LaSc2Zn in No. 99 by PBEsol => resistivity ρ at 300 K 93.2 uOhm cm
θ-Al2Cu by PBEsol => resistivity ρ at 300 K 5.1 uOhm cm; vs measured: resistivity = 6 μΩ cm
N4TiWZr2 in No. 25 by PBEsol => resistivity ρ at 300 K 35.3 uOhm cm
TaNb3Mo4 in Pmmm by PBEsol => resistivity ρ at 300 K 4.4 uOhm cm
CuMo2Rh in No. 47, same cell size and shape as Mo2RhPt by PBEsol => resistivity ρ at 300 K 18.5 uOhm cm
NTaTi in No. 164 by r²SCAN => resistivity ρ at 300 K 24.0 uOhm cm
HfZr2Cu in P4/mmm by PBEsol => resistivity ρ at 300 K 36.3 uOhm cm
Al2Hf3Zr in No. 164 by r²SCAN => resistivity ρ at 300 K 46.7 uOhm cm
Ni2PdPtSi2 in No. 99 by PBEsol => resistivity ρ at 300 K 11.2 uOhm cm
LaPt2Zn3 in No. 191, same cell size and shape as SrPt2Zn3 by r²SCAN => resistivity ρ at 300 K 14.5 uOhm cm
Ir3TaTi4 in No. 139 by r²SCAN => resistivity ρ at 300 K 31.4 uOhm cm
BaIrNiZn in No. 160 by PBEsol => resistivity ρ at 300 K 34.5 uOhm cm
gold (Au) by r²SCAN => resistivity ρ at 300 K 2.9 uOhm cm; vs measured: resistivity = 2.4 μΩ cm (300 K)
PtAl3 in P21/m by PBEsol => resistivity ρ at 300 K 20.5 uOhm cm
CNO2Y4 in No. 139, same cell size and shape as Sc4CNO2 by r²SCAN => resistivity ρ at 300 K 12.2 uOhm cm
Mg5Y3 in No. 139, same cell size and shape as Mg5Sc3 by PBEsol => resistivity ρ at 300 K 50.7 uOhm cm
C3MoNbV2 in No. 160 by PBEsol => resistivity ρ at 300 K 52.2 uOhm cm
GeIr3 in No. 140 by r²SCAN => resistivity ρ at 300 K 87.2 uOhm cm
Al2RhRu2Ta in No. 99 by PBEsol => resistivity ρ at 300 K 36.1 uOhm cm
CuTi2W in No. 123 by r²SCAN => resistivity ρ at 300 K 31.1 uOhm cm
AsGeLa2Pd2 in No. 187 by PBEsol => resistivity ρ at 300 K 87.1 uOhm cm
Al2GaLaPt in No. 107 by r²SCAN => resistivity ρ at 300 K 27.5 uOhm cm
Sc4N3 in Pm-3m by PBEsol => resistivity ρ at 300 K 36.4 uOhm cm
AgNiScSn in No. 216 by PBEsol => resistivity ρ at 300 K 39.0 uOhm cm
Zr5Ag in P4/mmm by r²SCAN => resistivity ρ at 300 K 72.8 uOhm cm
Al3Lu2Pt in No. 166, same cell size and shape as La2PtAl3 by r²SCAN => resistivity ρ at 300 K 38.5 uOhm cm
body-centered cubic tantalum, applied [110]–[001] shear of +2.25% by PBEsol => resistivity ρ at 300 K 12.8 uOhm cm; vs measured: unstrained Ta (bcc, Im-3m): resistivity = 12.45 μΩ cm (298 K)
In2NbTi in No. 123 by PBEsol => resistivity ρ at 300 K 17.6 uOhm cm
CGaZr2 in No. 166 by r²SCAN => resistivity ρ at 300 K 22.7 uOhm cm
Cu3Pt2 in No. 12 by PBEsol => resistivity ρ at 300 K 7.4 uOhm cm
Ti2CGe MAX phase in P63/mmc, +1% biaxial strain in the (10-10) plane by r²SCAN => resistivity ρ at 300 K 19.8 uOhm cm; vs measured: unstrained Ti2CGe (211 MAX phase, P63/mmc): resistivity = 30 μΩ cm (300 K)
AgAl2Ni in No. 225 by PBEsol => resistivity ρ at 300 K 7.4 uOhm cm